When W₂MoS₃Se₃ (Cm) is calculated with vdW-DF-cx, the hole conductivity effective mass (directional harmonic mean) is 0.763 m_0. We ran DFT (PBEsol) on ordered Ge₀.₂₅Si₀.₇₅ (C2/m) and found that its mean atomic volume is 20.8 Å3/atom. We ran DFT (PBEsol) on Y₂ScAlO₆ (R3̄) (remark: doubtful: it includes the strain energy of another functional's geometry) and found that its formation energy from the elements is -3.46 eV/atom. When a (100) slab of YMnAl (P4/nmm) (d_slab = 6.3 Å) is calculated with r2SCAN meta-GGA, the density of electronic states g(E) within roughly 0.2 eV on either side of the Fermi level is 0.746 states/eV per atom, the degree of spin polarisation around E_F is 3.78 % and the maximum spin magnetic moment on a single atom is 3.044 μ_B. When a two-dimensional (2D) nanosheet of ordered Hf₀.₅Zr₀.₅S₂ (C2/m) (3L) is calculated with r2SCAN+D3(BJ), the cleavage energy is 0.35 J/m². When a (001) slab of ruthenium dioxide (P4₂/mnm) (d_slab = 6.2 Å) is calculated with optB88-vdW, the vacuum work function is 4.85 eV. As measured, RuO2 (P42/mnm) has a work function of 4.9 eV. When a (101̄1) slab of GST124 (R3̄m) (d_slab = 7.3 Å) is calculated with DFT (PBE), the density of electronic states g(E) within roughly 0.2 eV on either side of the Fermi level is 0.485 states/eV per atom. We ran DFT (PBEsol) on a neutral antimony self-interstitial in AuCuSb (Pmm2) (24-atom supercell) and found that its displacement d_max of the most displaced host atom is 0.679 angstrom. When a two-dimensional (2D) nanosheet of 3R-Nb₂CS₂ (3L) is calculated with PBE+D3(BJ), the cleavage energy is 0.63 J/m². When MoWSi₂O₈ (Immm) is calculated with PET-OMat-S (machine-learned potential), the transverse wave speed c_T in a polycrystalline solid is 4.387 km s⁻¹ and the Debye temperature from elastic constants is 673.4 K. We ran MACE-MPA-0 (machine-learned potential) on a (100) slab of SrCu₂Sb₂ (P4/nmm) (d_slab = 6.9 Å) and found that its surface energy σ is 0.55 J/m². When the (010) surface of PbZnO2 (P21/m) (5.5 Å film) is calculated with DFT (PBEsol) (remark: doubtful: the reference from which the result counts may be unsound), the surface energy σ is 0.41 J/m². When ordered PdTe₀.₅S₁.₅ (Pc) is calculated with DFT (PBEsol), the formation energy from the elements is -0.28 eV/atom. We ran rev-vdW-DF2 on a neutral hafnium vacancy in HfTaNbC₃ (P3m1) (pure-element reservoirs, 24-atom supercell) (remark: doubtful: it includes the strain energy of another functional's geometry) and found that its defect formation enthalpy ΔH_f is 6.75 eV. When GaAlSbAs (Cm) is calculated with PET-MAD-S 1.6 (machine-learned potential), the mean atomic volume is 25.8 Å3/atom. We ran DFT (PBEsol) on MgCdZnO3 (Cm) and found that its lattice parameter a is 11.08 angstrom, its b-axis length is 3.317 angstrom and its cell length c is 4.714 angstrom.